Within HSE06 on r2SCAN geometries, a Zn atom (bonded to 4 O at 1.94 to 2.00 Å) in glassy InGaZnO$_4$ (defect-free, quenched sample 8) (remark: such values missed their lab check; a learned potential made the glass) is found to have a ⁶⁷Zn quadrupole coupling C_Q (eQV_zz/h) of 17.2 MHz.